DFT results

We ran LAK with a full core hole on r²SCAN geometries on an O atom (neighbours In at 2.10 Å (which has 5 O), In at 2.14 Å (5 O), In at 2.19 Å (5 O); 3.18 Å from the defect) at an O vacancy (charge +2; the missing O was bonded to 3 In; nearest metals In at 2.3 Å, In at 2.5 Å, In at 3.2 Å, In at 3.6 Å and In at 3.7 Å) in indium zinc oxide (amorphous, 5 In per 1 Zn) (1 eV broadening, energy scale calibrated to ZnO's measured peak) (remark: not checked against measurements; a learned potential made the glass; includes a lasting rearrangement of the glass) and found that its cross section at the 7th of 7 maxima in the O K-edge XANES is 0.41 Mb.